DFT results

Crystal	System	Functional	Remark	Result
Mg-alloyed rock-salt BaO containing 1 Mg in place of Ba per 16 formula units	SG R3m, σ_ij = 0	HSE06 on r²SCAN+rVV10 geometries	not checked against measurements	computed band gap 3.59 eV
the reaction Hf(NH2)CpCl2* → Hf(NH2)Cl2* + (Cp)* on Hf/N-terminated HfN(100)	-	optB88-vdW//rev-vdW-DF2	this method puts whole depositions too far uphill	reaction energy for separately adsorbed reactants and products 0.51 eV
ZnO(0001) (wurtzite, hydroxylated, 5.6 bridging OH/nm²)	surface O atom (bonded to H and 2 Zn; accepting an H bond from O; 0.1 Å above the adsorbate-free surface's top heavy atom; one of 2 alike) beside intact adsorbed HfCp(NMe2)3, adsorbate coverage of 0.92 per nm²	r²SCAN+rVV10	the slab has an unscreened polarization field; partly dissociated, with a bond stretched by over 18%; a bond of the surface opens	bonded O–H distance 0.96 Å; minimum O–Zn bond length 2.03 Å; maximum bond distance r_max(O–Zn) 2.08 Å; H-bond distance as acceptor, measured to the H on the donor O 1.93 Å
unsupported 6-cation-layer (010) slab cleaved from ferroelectric o-Hf0.5Zr0.5O2 (Pca21)	polar axis c, Hf and Zr in alternate planes, 2×1 cell, bare, doped with 1 Ge for Hf per 53 Å² cell, dopants in the second cation layer	r²SCAN+rVV10	this method missed its lab check	E_seg of Ge from mid-film, negative = favorable -0.458 eV per Ge
a Ge dangling bond (backed by two Ge and one O) with Sb in place of the Ge near the interface of HfO2 on Ge(001)	0.3 Å into the Ge from interface 2, the lower (001) face of Ge against HfO2	DFT-HSE06	one site in one model	net magnetic moment (spin only) in charge state 0 0.00 μB; minimum bond length at the Sb atom (Sb–O bond), charge state 0 2.100 Å; intrinsic atomic orbital charge, Sb atom, q = 0 0.78 e
Ir(111), with a quarter layer of O in fcc hollows (2×2)	surface Ir atom (bonded to O and 9 Ir, and to Cl of the adsorbate; 1.1 Å below the adsorbate-free surface's top heavy atom) beside intact adsorbed MoOCl4, coverage 0.98 per nm²	r²SCAN ΔSCF on r²SCAN+rVV10 geometries	its lab check passed, but had no case like this; at best metastable, as a reacted form is lower	Ir 4f7/2 core-level binding energy relative to E_F (calibrated against one experimental peak) 60.96 eV; binding energy offset of the iridium 4f7/2 photoemission peak from the substrate's own peak 0.15 eV; initial-state contribution to the Ir 4f7/2 core-level shift relative to the substrate peak 0.05 eV; final-state (screening) contribution to the Ir 4f7/2 binding energy shift from the substrate line 0.10 eV
sixth intermediate in the aqueous cleavage of the Si-N bond of Si(NH2)2F-N(SiH3)2 (a cluster model of silicon nitride) by water (helped by NH3)	3 further explicit waters, etchant at 1 mol/L, associative path; at this point: adduct	B3LYP-D4/C-PCM	-	Si-N bond distance (bond to the leaving group) 1.971 Å
reaction Co(acac)2(g) + 5 SiH2Cl2(g) → CoSi2(s) + 3 SiCl2(g) + 3 C2H2(g) + 4 CO(g) + 7 H2(g) + 4 HCl(g)	acac: acetylacetonate	optB88-vdW//rev-vdW-DF2	this method missed its lab check, putting depositions too far uphill	ΔE_elec of reaction 18.86 eV; reaction free energy at 200 °C with each gas at 1 bar 7.04 eV; reaction free energy at 300 °C with each gas at 1 bar 4.94 eV; reaction free energy at 400 °C with each gas at 1 bar 2.82 eV